Simulation summary

- Sr$_{2}$HfSnO$_{6}$ in I4/m, #87, Hf$_{\mathrm{Sr}}^{0}$, 30-site supercell, all Δμ = 0 relative to the elemental phases: MACE-MPA-0+D3(BJ) (machine-learned potential) E$_{f}$ 3.42 eV